Computed values

Ag7Cd (Fm-3m, cubic), in the Ag7In lattice / DFT (PBEsol) / bulk elastic modulus 106 GPa